Calculated properties

r2SCAN meta-GGA run on monoclinic AuPb₄P₂ (space group No. 12) finished: density = 9.188 g/cm³, mean NN distance = 2.740 Å, cell parameter a = 15.42 Å, lattice constant b = 3.972 Å, lattice parameter c = 6.959 Å, β (conventional cell) = 112.7 °
GGA-PBEsol run on trigonal Ru₇Al₂ (space group No. 164) finished: density = 10.36 g/cm³, mean NN distance = 2.528 Å, cell parameter a = 4.253 Å, lattice parameter c = 7.796 Å, mean distance between the Ru site and its first-shell neighbors = 2.698 Å
r2SCAN meta-GGA run on triclinic Nb₃Te₅ (space group No. 1) finished: density = 7.341 g/cm³, mean NN distance = 2.762 Å, cell parameter a = 6.550 Å, lattice constant b = 8.007 Å, lattice parameter c = 8.868 Å, mean distance between the Te site and its first-shell neighbors = 2.806 Å
r2SCAN meta-GGA run on tetragonal NbZrTi₂O₈ (space group No. 89) finished: density = 5.440 g/cm³, mean NN distance = 1.921 Å, cell parameter a = 5.069 Å, lattice parameter c = 4.845 Å, average distance from the Nb site to its 8 nearest neighbors = 2.169 Å
r2SCAN meta-GGA run on tetragonal TaRhCoHg (space group No. 119) finished: density = 14.93 g/cm³, mean NN distance = 2.724 Å, cell parameter a = 4.111 Å, lattice parameter c = 7.152 Å, average distance from the Hg site to its 12 nearest neighbors = 2.785 Å
r2SCAN meta-GGA run on orthorhombic TaFe₂B (space group No. 63) finished: density = 11.34 g/cm³, mean NN distance = 2.203 Å, cell parameter a = 3.119 Å, lattice constant b = 8.687 Å, lattice parameter c = 6.561 Å, mean distance between the Fe site and its first-shell neighbors = 2.153 Å
r2SCAN meta-GGA run on Zr6WSb2 (space group P-62m) finished: density = 8.118 g/cm³, mean NN distance = 2.879 Å, cell parameter a = 7.846 Å, lattice parameter c = 3.740 Å, average distance from the W site to its 6 nearest neighbors = 2.702 Å
r2SCAN meta-GGA run on Sr2NiPt3Si4 (space group P-4m2) finished: density = 8.643 g/cm³, mean NN distance = 2.607 Å, cell parameter a = 4.256 Å, lattice parameter c = 9.879 Å, average distance from the Ni site to its 4 nearest neighbors = 2.433 Å
r2SCAN meta-GGA run on Ge3Sn4 (space group R3c) finished: density = 6.397 g/cm³, mean NN distance = 2.727 Å, cell parameter a = 13.74 Å, lattice parameter c = 6.600 Å, minimum distance from Sn to any other atom = 2.668 Å
r2SCAN+D3(BJ) run on ZrNiSb (space group Cmcm) finished: density = 7.355 g/cm³, mean NN distance = 2.570 Å, cell parameter a = 3.191 Å, lattice constant b = 18.95 Å, lattice parameter c = 4.057 Å, mean distance between the Sb site and its first-shell neighbors = 2.603 Å
r2SCAN meta-GGA run on tetragonal Mg₂Ni₈ZnAu (space group No. 115) finished: density = 8.707 g/cm³, mean NN distance = 2.473 Å, cell parameter a = 4.722 Å, lattice parameter c = 6.675 Å, average distance from the Mg site to its 16 nearest neighbors = 2.800 Å
r2SCAN meta-GGA run on rhombohedral La₄Zn₂In (space group No. 166) finished: density = 6.375 g/cm³, mean NN distance = 3.165 Å, cell parameter a = 5.310 Å, lattice parameter c = 25.64 Å, average distance from the In site to its 14 nearest neighbors = 3.488 Å